When a surface Mg atom (bonded to 5 O, and to N of the adsorbate; 1.1 Å below the adsorbate-free surface's top heavy atom; one of 3 alike) beside the adsorbed product of the step OH* + aniline → NHPh* + H2O on MgO(111) after surface hydroxylation, with 13.1 OH/nm² in bridging positions (1.09 nm⁻² coverage) is calculated with r²SCAN ΔSCF on r²SCAN+rVV10 geometries (remark: its calibration, in a metal, may not carry over; the product may have lower forms), the Mg 2p3/2 XPS binding energy referred to the vacuum level of the surface before adsorption and calibrated to a single measured peak is 51.64 eV.
When a Ga atom (bonded to 4 O at 1.83 to 1.91 Å) in amorphous In-Ga oxide (In:Ga = 1:1) (defect-free, quenched sample 1) is calculated with HSE06 on r²SCAN geometries (remark: such values missed their lab check; a learned potential made the glass), the nuclear quadrupole coupling constant C_Q of ⁷¹Ga is 36.4 MHz.
When gaseous AsH2(NHMe)⁺ (doublet, cation of: (methylamino)arsine) is calculated with ωB97X-D3(BJ), the distance between the central As atom and a coordinating H atom is 1.508 Å, the d(As–N) is 1.818 Å, the H–As–H angle is 102 degrees and the θ_H-As-N is 98 degrees.
When the band of the O-H stretch of hydrogen-bonded OH bonded to Si (the lower in wavenumber of 2 such; one mode per cell) at the reacting site after the step O-H* + O-Hf(C5H5)(NMe2)2* → (O)2Hf(C5H5)(NMe2)* + HNMe2 (earlier: HfCp(NMe2)3 binds at O-H and loses NMe2 as HNMe2) on a-SiO2 terminated by OH at an areal density of 4.1 nm⁻² (1.5 nm² supercell) is calculated with r²SCAN+rVV10 (remark: such values missed their lab check in r2SCAN+rVV10; one small patch, and a learned potential made the glass; the product may have lower forms; rough for a hydrogen-bonded group), the anharmonic vibrational frequency in the Morse approximation is 2870 1/cm.